Calculated properties

oxygen vacancy (V_O) in amorphous indium gallium oxide with In:Ga = 1:5 (site-averaged) was studied in HISS (remark: a learned potential made the glass; not checked against measurements), where its lowest single-step vacancy migration energy, charge state +2 equals 0.75 eV. Within HISS, an O vacancy holding two H in amorphous InGaZnO<sub>4</sub> (cooled at 270 K/ps) (site-averaged) (remark: a learned potential made the glass; not checked against measurements) is found to have a lowest barrier for a single H hop between metal atoms, charge state 0 of 0.98 eV and a lowest single-hop activation energy E<sub>a</sub> for hydroxyl formation by one of two metal-bound H, the other staying on a metal (charge 0) of 1.59 eV. Within HSE06, interstitial H in amorphous Ga2O3 (mean over 27 sites with 2 Ga around the hydroxyl's O) (remark: a learned potential made the glass; not checked against measurements) is found to have a minimum single-hop proton migration barrier to another O, q = +1 of 0.69 eV. Within HISS, an O vacancy holding one H in amorphous In-Ga-Zn oxide (In:Ga:Zn = 1:4:1) (mean over sites) (remark: a learned potential made the glass; not checked against measurements) is found to have a smallest single-jump barrier for metal-bonded H to form a hydroxyl group, charge state +1 of 1.53 eV and a lowest barrier for a single H hop between metal atoms, charge state +1 of 2.12 eV. Within r2SCAN, an O vacancy in amorphous Ga-Zn oxide (Ga:Zn = 1:1) (mean over sites) (remark: a learned potential made the glass; not checked against measurements) is found to have a lowest single-step vacancy migration energy, charge state +2 of 0.75 eV. Within DD-PBE0, interstitial H in amorphous In-Zn oxide (In:Zn = 1:1) (mean over sites) (remark: a learned potential made the glass; not checked against measurements; in r2SCAN it would probably ionise first at some sites; a larger cell would probably lower r2SCAN's barrier at some sites) is found to have a lowest barrier for a single H hop between metal atoms, charge state -1 of 0.81 eV. Within DD-PBE0, an O vacancy holding two H in amorphous In-Ga-Zn oxide (In:Ga:Zn = 1:1:4) (site-averaged) (remark: a learned potential made the glass; not checked against measurements) is found to have a lowest single-hop activation energy E<sub>a</sub> for hydroxyl formation by one of two metal-bound H, the other staying on a metal (charge 0) of 1.60 eV and a lowest barrier for a single H hop between metal atoms, charge state 0 of 0.77 eV. Within HSE06, interstitial H in amorphous In-Zn oxide (In:Zn = 2:1) (mean over sites) (remark: a learned potential made the glass; not checked against measurements) is found to have a minimum single-hop proton migration barrier to another O, q = +1 of 0.74 eV. an O vacancy holding one H in amorphous Ga-Zn oxide (Ga:Zn = 1:5) (mean over sites) was studied in HSE06 (remark: a learned potential made the glass; not checked against measurements), where its smallest single-jump barrier for metal-bonded H to form a hydroxyl group, charge state +1 equals 1.37 eV and its lowest barrier for a single H hop between metal atoms, charge state +1 equals 1.51 eV. missing oxygen atom in amorphous In-Ga-Zn oxide with In, Ga and Zn in the atomic ratio 1:1:2 (site-averaged) was studied in DD-PBE0 (remark: a learned potential made the glass; not checked against measurements), where its lowest single-step vacancy migration energy, charge state +2 equals 0.71 eV. interstitial H in amorphous In-Ga-Zn oxide (In:Ga:Zn = 3:2:1) (mean over sites) was studied in HSE06 (relaxed in HSE06) (remark: a learned potential made the glass; not checked against measurements), where its minimum single-hop proton migration barrier to another O, q = +1 equals 0.66 eV.